Q: What does r²SCAN give for a Zn atom (bonded to 4 O; 3.82 Å from the defect) at an O vacancy with one H 3.8 Å away (charge -1; as H on metal; the missing O was bonded to 1 In, 1 Ga and 2 Zn; the metals nearest to the vacant site are Zn at 1.6 Å, In at 1.6 Å, Zn at 2.1 Å, Zn at 2.4 Å and Ga at 2.9 Å) in amorphous In-Ga-Zn-O (In:Ga:Zn = 1:1:4) (remark: not checked against measurements; a learned potential made the glass; it may ionize in a larger cell; metals trap two of the electrons, and in HSE06 such forms are almost never as stable as charge +1; without the cell's charged background, about 0.2 eV higher per unit of positive charge; with the core hole its sign may differ)?
A: The ΔEB(Zn 1s, initial state) with respect to the pristine-film Zn average is -0.17 eV and the Zn 1s binding energy shift in the initial-state approximation, relative to the same atom without the defect is 0.02 eV.

Q: What does r²SCAN give for a Zn atom (bonded to 3 O; 3.23 Å from the defect) at interstitial H (charge -1; as a hydroxyl; nearest metals Ga at 2.4 Å, Ga at 2.7 Å, Ga at 2.7 Å, Zn at 2.7 Å and Zn at 2.7 Å) in amorphous In-Ga-Zn-O (In:Ga:Zn = 1:3:2) (remark: not checked against measurements; a learned potential made the glass; metals trap two of the electrons, and in HSE06 such forms are almost never as stable as charge +1; includes a lasting rearrangement of the glass; without the cell's charged background, about 0.2 eV higher per unit of positive charge; with the core hole its sign may differ)?
A: The ΔEB(Zn 1s, initial state) with respect to the pristine-film Zn average is 0.99 eV and the Zn 1s binding energy shift in the initial-state approximation, relative to the same atom without the defect is 0.23 eV.

Q: What does r²SCAN give for a Zn atom (bonded to 4 O; 2.96 Å from the defect) at an O vacancy holding two H (charge +2; as one H on metal and a hydroxyl; the missing O was bonded to 4 Zn; nearest metals Zn at 1.9 Å, Zn at 1.9 Å, Zn at 2.3 Å, Zn at 2.9 Å and Zn at 3.1 Å) in amorphous Ga-Zn oxide (Ga:Zn = 1:5) (remark: not checked against measurements; a learned potential made the glass; without the cell's charged background, about 0.2 eV higher per unit of positive charge; with the core hole its sign may differ)?
A: The ΔEB(Zn 1s, initial state) with respect to the pristine-film Zn average is 0.19 eV and the Zn 1s binding energy shift in the initial-state approximation, relative to the same atom without the defect is 0.04 eV.

Task: estimate the r²SCAN result for a Zn atom (bonded to 4 O; 3.39 Å from the defect) at an O vacancy with one H 3.5 Å away (charge -1; as H on metal; the missing O was bonded to 3 In and 1 Zn; the metals nearest to the vacant site are Zn at 1.5 Å, Zn at 1.7 Å, Zn at 1.8 Å, Zn at 2.4 Å and Zn at 3.2 Å) in glassy InGaZnO4 (remark: not checked against measurements; a learned potential made the glass; metals trap two of the electrons, and in HSE06 such forms are almost never as stable as charge +1; includes a lasting rearrangement of the glass; without the cell's charged background, about 0.2 eV higher per unit of positive charge; with the core hole its sign may differ).
Answer: ΔEB(Zn 1s, initial state) with respect to the pristine-film Zn average -0.02 eV and Zn 1s binding energy shift in the initial-state approximation, relative to the same atom without the defect 0.03 eV

Q: What does r²SCAN give for a Zn atom (bonded to 4 O; 3.75 Å from the defect) at an O vacancy holding one H (charge -1; as H on metal; the missing O was bonded to 1 Ga and 3 Zn; nearest metals Zn at 1.7 Å, Ga at 1.7 Å, Zn at 1.8 Å, Zn at 2.1 Å and Zn at 3.7 Å) in amorphous Ga-Zn oxide (Ga:Zn = 1:1) (remark: not checked against measurements; a learned potential made the glass; it may ionize in a larger cell; metals trap two of the electrons; without the cell's charged background, about 0.2 eV higher per unit of positive charge; with the core hole its sign may differ)?
A: The ΔEB(Zn 1s, initial state) with respect to the pristine-film Zn average is -0.35 eV and the Zn 1s binding energy shift in the initial-state approximation, relative to the same atom without the defect is 0.07 eV.

Q: What does r²SCAN give for a Zn atom (bonded to 4 O; 2.77 Å from the defect) at interstitial H (charge -1; as a hydroxyl; nearest metals Zn at 2.5 Å, Zn at 2.6 Å, Zn at 2.7 Å, Zn at 2.8 Å and Zn at 2.9 Å) in amorphous InZnO_x (In/Zn = 1/2) (remark: not checked against measurements; a learned potential made the glass; it may ionize in a larger cell; metals trap two of the electrons, and in HSE06 such forms are almost never as stable as charge +1; includes a lasting rearrangement of the glass; without the cell's charged background, about 0.2 eV higher per unit of positive charge; with the core hole its sign may differ)?
A: The ΔEB(Zn 1s, initial state) with respect to the pristine-film Zn average is -0.19 eV and the Zn 1s binding energy shift in the initial-state approximation, relative to the same atom without the defect is -0.46 eV.

Task: estimate the r²SCAN result for a Zn atom (bonded to 4 O; 3.60 Å from the defect) at an O vacancy holding two H (charge 0; as two H on metals; the missing O was bonded to 4 Zn; nearest metals Zn at 1.8 Å, Zn at 2.1 Å, Zn at 2.4 Å, Zn at 2.8 Å and Ga at 3.4 Å) in amorphous In-Ga-Zn oxide (In:Ga:Zn = 1:3:6) (remark: not checked against measurements; a learned potential made the glass; with the core hole its sign may differ).
Answer: ΔEB(Zn 1s, initial state) with respect to the pristine-film Zn average -0.30 eV and Zn 1s binding energy shift in the initial-state approximation, relative to the same atom without the defect 0.00 eV

Task: estimate the r²SCAN result for a Zn atom (neighbours O at 2.01, 2.07 and 2.21 Å; H at 1.63 and 1.79 Å; nearest metal Ga at 2.95 Å; 1.63 Å from the defect) at an O vacancy holding two H (charge 0; as two H on metals; the missing O was bonded to 2 Ga and 2 Zn; nearest metals Zn at 1.7 Å, Ga at 2.0 Å, Ga at 2.2 Å, Zn at 2.4 Å and Zn at 3.5 Å) in amorphous Ga-Zn oxide (Ga:Zn = 2:1) (remark: not checked against measurements; a learned potential made the glass; with the core hole its sign may differ).
Answer: ΔEB(Zn 1s, initial state) with respect to the pristine-film Zn average 0.69 eV and Zn 1s binding energy shift in the initial-state approximation, relative to the same atom without the defect 0.32 eV

Q: What does r²SCAN give for a Zn atom (bonded to 4 O; 2.98 Å from the defect) at an O vacancy with one H 3.5 Å away (charge -1; as H on metal; the missing O was bonded to 1 In and 3 Zn; the metals nearest to the vacant site are In at 1.6 Å, Zn at 1.9 Å, Zn at 2.6 Å, Zn at 2.6 Å and Zn at 3.0 Å) in amorphous InZnO_x (In/Zn = 1/5) (remark: not checked against measurements; a learned potential made the glass; metals trap two of the electrons, and in HSE06 such forms are almost never as stable as charge +1; includes a lasting rearrangement of the glass; without the cell's charged background, about 0.2 eV higher per unit of positive charge; with the core hole its sign may differ)?
A: The ΔEB(Zn 1s, initial state) with respect to the pristine-film Zn average is 0.47 eV and the Zn 1s binding energy shift in the initial-state approximation, relative to the same atom without the defect is 0.08 eV.

Task: estimate the r²SCAN result for a Zn atom (bonded to 4 O; 3.68 Å from the defect) at an O vacancy with one H 6.8 Å away (charge +1; as H on metal; the missing O was bonded to 2 In, 1 Ga and 1 Zn; the metals nearest to the vacant site are Zn at 1.9 Å, In at 1.9 Å, Ga at 2.3 Å, In at 2.5 Å and In at 3.4 Å) in amorphous In-Ga-Zn-O (In:Ga:Zn = 3:2:1) (remark: not checked against measurements; a learned potential made the glass; includes a lasting rearrangement of the glass; without the cell's charged background, about 0.2 eV higher per unit of positive charge; with the core hole its sign may differ).
Answer: ΔEB(Zn 1s, initial state) with respect to the pristine-film Zn average 0.18 eV and Zn 1s binding energy shift in the initial-state approximation, relative to the same atom without the defect 0.43 eV

Task: estimate the r²SCAN result for a Zn atom (bonded to 4 O; 3.48 Å from the defect) at an O vacancy with one H 3.6 Å away (charge -1; as H on metal; the missing O was bonded to 3 In and 1 Ga; the metals nearest to the vacant site are Zn at 1.5 Å, Ga at 1.6 Å, In at 2.5 Å, Zn at 2.8 Å and Zn at 3.5 Å) in amorphous In-Ga-Zn oxide (In:Ga:Zn = 3:1:2) (remark: not checked against measurements; a learned potential made the glass; it may ionize in a larger cell; metals trap two of the electrons, and in HSE06 such forms are almost never as stable as charge +1; without the cell's charged background, about 0.2 eV higher per unit of positive charge; with the core hole its sign may differ).
Answer: ΔEB(Zn 1s, initial state) with respect to the pristine-film Zn average -0.07 eV and Zn 1s binding energy shift in the initial-state approximation, relative to the same atom without the defect -0.08 eV

Q: What does r²SCAN give for a Zn atom (bonded to 4 O; 3.38 Å from the defect) at an O vacancy holding two H (charge +2; as one H on metal and a hydroxyl; the missing O was bonded to 4 Zn; nearest metals Zn at 1.8 Å, Zn at 1.9 Å, Zn at 2.1 Å, Zn at 2.4 Å and Zn at 3.4 Å) in amorphous GaZnO_x (Ga/Zn = 1/2) (remark: not checked against measurements; a learned potential made the glass; without the cell's charged background, about 0.2 eV higher per unit of positive charge; with the core hole its sign may differ)?
A: The ΔEB(Zn 1s, initial state) with respect to the pristine-film Zn average is -0.18 eV and the Zn 1s binding energy shift in the initial-state approximation, relative to the same atom without the defect is -0.17 eV.

Q: What does r²SCAN give for a Zn atom (bonded to 4 O; 3.65 Å from the defect) at interstitial H (charge -1; as H on metal; nearest metals Zn at 1.7 Å, Zn at 1.7 Å, Zn at 2.5 Å, Zn at 2.7 Å and In at 3.0 Å) in amorphous In-Ga-Zn-O (In:Ga:Zn = 2:1:3) (remark: not checked against measurements; a learned potential made the glass; usually not the lowest form at this charge; includes a lasting rearrangement of the glass; without the cell's charged background, about 0.2 eV higher per unit of positive charge; with the core hole its sign may differ)?
A: The ΔEB(Zn 1s, initial state) with respect to the pristine-film Zn average is -0.06 eV and the Zn 1s binding energy shift in the initial-state approximation, relative to the same atom without the defect is 0.05 eV.

Q: What does r²SCAN give for a Zn atom (bonded to 4 O; 2.71 Å from the defect) at interstitial H (charge -1; as a hydroxyl; nearest metals Ga at 2.4 Å, In at 2.5 Å, Ga at 2.7 Å, Zn at 2.7 Å and In at 2.7 Å) in amorphous In-Ga-Zn-O (In:Ga:Zn = 2:1:1) (remark: not checked against measurements; a learned potential made the glass; metals trap two of the electrons, and in HSE06 such forms are almost never as stable as charge +1; includes a lasting rearrangement of the glass; without the cell's charged background, about 0.2 eV higher per unit of positive charge; with the core hole its sign may differ)?
A: The ΔEB(Zn 1s, initial state) with respect to the pristine-film Zn average is 0.39 eV and the Zn 1s binding energy shift in the initial-state approximation, relative to the same atom without the defect is -0.10 eV.

Q: What does r²SCAN give for a Zn atom (with a share of the trapped electrons; neighbours O at 1.96, 1.97 and 2.18 Å; nearest metal Zn at 2.51 Å; 1.55 Å from the defect) at an O vacancy with one H 2.1 Å away (charge -1; as H on metal; the missing O was bonded to 1 In and 3 Zn; the metals nearest to the vacant site are Zn at 1.6 Å, Zn at 1.9 Å, In at 2.0 Å, Zn at 2.7 Å and Zn at 3.3 Å) in amorphous In-Ga-Zn-O (In:Ga:Zn = 3:1:1) (remark: not checked against measurements; a learned potential made the glass; it may ionize in a larger cell; metals trap two of the electrons, and in HSE06 such forms are almost never as stable as charge +1; without the cell's charged background, about 0.2 eV higher per unit of positive charge; with the core hole its sign may differ)?
A: The ΔEB(Zn 1s, initial state) with respect to the pristine-film Zn average is 0.87 eV and the Zn 1s binding energy shift in the initial-state approximation, relative to the same atom without the defect is 0.83 eV.

Q: What does r²SCAN give for a Zn atom (bonded to 5 O; 2.56 Å from the defect) at interstitial H (charge +1; as a hydroxyl; nearest metals Zn at 2.3 Å, Zn at 2.3 Å, Zn at 2.6 Å, In at 2.6 Å and In at 2.8 Å) in amorphous InZnO_x (In/Zn = 1/1) (remark: not checked against measurements; a learned potential made the glass; without the cell's charged background, about 0.2 eV higher per unit of positive charge; with the core hole its sign may differ)?
A: The ΔEB(Zn 1s, initial state) with respect to the pristine-film Zn average is -0.12 eV and the Zn 1s binding energy shift in the initial-state approximation, relative to the same atom without the defect is -0.03 eV.

Q: What does r²SCAN give for a Zn atom (bonded to 5 O; to 4 O without the defect; 3.23 Å from the defect) at an O vacancy holding one H (charge -1; as H on metal; the missing O was bonded to 1 In, 1 Ga and 2 Zn; nearest metals Zn at 1.6 Å, Ga at 1.7 Å, Zn at 2.0 Å, In at 2.6 Å and Zn at 3.2 Å) in amorphous In-Ga-Zn oxide (In:Ga:Zn = 4:2:3) (remark: not checked against measurements; a learned potential made the glass; it may ionize in a larger cell; metals trap two of the electrons, and in HSE06 such forms are almost never as stable as charge +1; without the cell's charged background, about 0.2 eV higher per unit of positive charge; with the core hole its sign may differ)?
A: The ΔEB(Zn 1s, initial state) with respect to the pristine-film Zn average is 0.17 eV and the Zn 1s binding energy shift in the initial-state approximation, relative to the same atom without the defect is -0.21 eV.

Task: estimate the r²SCAN result for a Zn atom (neighbours O at 2.03, 2.03, 2.05 and 2.15 Å; H at 1.76 Å; nearest metal Zn at 2.75 Å; 1.76 Å from the defect) at interstitial H (charge -1; as H on metal; nearest metals Zn at 1.8 Å, Zn at 1.8 Å, Zn at 2.5 Å, Zn at 2.7 Å and In at 3.0 Å) in amorphous In-Ga-Zn-O (In:Ga:Zn = 1:1:2) (remark: not checked against measurements; a learned potential made the glass; usually not the lowest form at this charge; without the cell's charged background, about 0.2 eV higher per unit of positive charge; with the core hole its sign may differ).
Answer: ΔEB(Zn 1s, initial state) with respect to the pristine-film Zn average 0.07 eV and Zn 1s binding energy shift in the initial-state approximation, relative to the same atom without the defect -0.11 eV

Q: What does r²SCAN give for a Zn atom (bonded to 4 O; 2.24 Å from the defect) at an O vacancy (charge +2; the missing O was bonded to 1 In and 3 Zn; nearest metals Zn at 2.2 Å, In at 2.3 Å, Zn at 2.3 Å, Zn at 2.9 Å and Zn at 3.7 Å) in amorphous In-Ga-Zn-O (In:Ga:Zn = 5:1:6) (remark: not checked against measurements; a learned potential made the glass; includes a lasting rearrangement of the glass; without the cell's charged background, about 0.2 eV higher per unit of positive charge; with the core hole its sign may differ)?
A: The ΔEB(Zn 1s, initial state) with respect to the pristine-film Zn average is -0.40 eV and the Zn 1s binding energy shift in the initial-state approximation, relative to the same atom without the defect is -0.40 eV.

Task: estimate the r²SCAN result for a Zn atom (bonded to 4 O; 3.94 Å from the defect) at interstitial H (charge -1; as a hydroxyl; nearest metals Zn at 2.3 Å, Zn at 2.4 Å, Zn at 2.7 Å, In at 2.7 Å and In at 3.0 Å) in amorphous InZnO_x (In/Zn = 2/1) (remark: not checked against measurements; a learned potential made the glass; it may ionize in a larger cell; metals trap two of the electrons, and in HSE06 such forms are almost never as stable as charge +1; without the cell's charged background, about 0.2 eV higher per unit of positive charge; with the core hole its sign may differ).
Answer: ΔEB(Zn 1s, initial state) with respect to the pristine-film Zn average 0.12 eV and Zn 1s binding energy shift in the initial-state approximation, relative to the same atom without the defect 0.20 eV

Task: estimate the r²SCAN result for a Zn atom (bonded to 3 O and 1 H; to 5 O without the defect; 1.70 Å from the defect) at an O vacancy with one H 2.5 Å away (charge -1; as H on metal; the missing O was bonded to 1 In and 3 Zn; the metals nearest to the vacant site are Zn at 1.5 Å, Zn at 1.7 Å, In at 2.1 Å, Zn at 2.1 Å and Zn at 3.1 Å) in amorphous In-Zn oxide (In:Zn = 1:3) (remark: not checked against measurements; a learned potential made the glass; it may ionize in a larger cell; metals trap two of the electrons, and in HSE06 such forms are almost never as stable as charge +1; without the cell's charged background, about 0.2 eV higher per unit of positive charge; with the core hole its sign may differ).
Answer: ΔEB(Zn 1s, initial state) with respect to the pristine-film Zn average 0.50 eV and Zn 1s binding energy shift in the initial-state approximation, relative to the same atom without the defect 0.14 eV

Task: estimate the r²SCAN result for a Zn atom (bonded to 3 O; to 4 O without the defect; 1.59 Å from the defect) at an O vacancy (charge 0; the missing O was bonded to 2 Ga and 1 Zn; nearest metals Zn at 1.6 Å, Ga at 1.7 Å, Ga at 1.7 Å, Ga at 3.2 Å and Ga at 3.7 Å) in amorphous GaZnO_x (Ga/Zn = 5/1) (remark: not checked against measurements; a learned potential made the glass; with the core hole its sign may differ).
Answer: ΔEB(Zn 1s, initial state) with respect to the pristine-film Zn average 1.01 eV and Zn 1s binding energy shift in the initial-state approximation, relative to the same atom without the defect 1.00 eV

Task: estimate the r²SCAN result for a Zn atom (bonded to 4 O; 2.74 Å from the defect) at interstitial H (charge -1; as H on metal; nearest metals Ga at 1.6 Å, Zn at 2.7 Å, Ga at 3.1 Å, Ga at 3.2 Å and Zn at 3.3 Å) in amorphous In-Ga-Zn-O (In:Ga:Zn = 1:4:1) (remark: not checked against measurements; a learned potential made the glass; usually not the lowest form at this charge; without the cell's charged background, about 0.2 eV higher per unit of positive charge; with the core hole its sign may differ).
Answer: ΔEB(Zn 1s, initial state) with respect to the pristine-film Zn average -0.04 eV and Zn 1s binding energy shift in the initial-state approximation, relative to the same atom without the defect 0.02 eV